## Rb2GeF4 in Cmcm, No. 63
DFT (r2SCAN) results
shortest Ge–F bond length: 1.86 angstrom
shortest Rb–F bond length: 2.81 angstrom